First-principles data

We ran mBJ on Pb2BiNbO6 [Amm2, #38] (under biaxial strain of -2% in the (010) plane) and found that its hole mass (harmonic mean over directions) is 0.752 m_e. When LaAl3O6 [R3] is calculated with MACE-MPA-0 (machine-learned potential), the elastic constant C44 is 71.80 GPa, the Poisson's ratio (Hill average) is 0.283, the longitudinal speed of sound in a polycrystal is 7.871 km/s, the transverse speed of sound in a polycrystal is 4.330 km/s and the elastic Debye temperature is 660.3 K.